crystal, space group, functional, result
MnCdK2Cl6, No. 225, r2SCAN+U+rVV10, energy above hull 48 meV/atom; density 2.91 g/cm³
AlCoCuSe4, No. 91, r²SCAN, states at the Fermi level per eV per atom of its element (Cu 3d) 0.59; states at the Fermi level per eV per atom of its element (Co 3d) 0.76; states at the Fermi level per eV per atom of its element (Al 3p) 0.072; states at the Fermi level per eV per atom of its element (Se 4p) 0.58
TiNbMnCo, F-43m, r²SCAN, magnetisation 0.24 T; spin polarisation at Fermi level 64 %
Fe2PS3, No. 6, r²SCAN, states at the Fermi level 0.097 per eV per atom
Ba2PuO10As2, No. 12, r²SCAN, net moment 0.13 μB/atom
Ba3Ag2Zn4, C2/m, r²SCAN, width of hyperbolic range 0.00 eV; mean interband ε2 from 800 to 2500 nm 36
Ba2Zn4Ge3Si, P-4m2, r²SCAN, mean interband ε2 from 800 to 2500 nm 16
Ca2Cu4GaSn3, P-4m2, r²SCAN, interband ε2 (0.5 eV) 49; interband ε2 (0.75 eV) 35; interband ε2 (1 eV) 18; interband ε2 (1.25 eV) 16; interband ε2 (1.5 eV) 17; interband ε2 (2 eV) 9.8
BaAg2PdF6, C2/m, r2SCAN + spin-orbit coupling, valence spin splitting 0.00 meV; valence spin splitting coefficient α 0.00 eV Å; conduction spin splitting 0.00 meV; conduction spin splitting coefficient α 0.00 eV Å
TiNpBa2S6, No. 225, r2SCAN+rVV10, net moment 0.30 μB/atom
Rb6OCl4, No. 167, r2SCAN+rVV10, nearest neighbours (Rb–O) 2.68 Å; nearest neighbours (Rb–Cl) 3.22 Å
IrRhCr2, No. 65, r²SCAN, bulk modulus 207 GPa
C17H11NO, P-1, r2SCAN+rVV10, volume 9.6 Å³/atom
Al3GaLa4, No. 25, r²SCAN, volume 29.4 Å³/atom
CaLa3Y3, P-1, r²SCAN, "electrons per atom (filled shells, La 5d) 2.5; band centre from the Fermi level (filled shells, La 5d) -0.95 eV; electrons per atom (filled shells, La 4f) 0.1; band centre from the Fermi level (filled shells, La 4f) -0.57 eV; electrons per atom (filled shells, Y 4d) 1.9; band centre from the Fermi level (filled shells, Y 4d) -0.82 eV"
CdTl2Rb2Br6, No. 12, HSE, calculated band gap 3.76 eV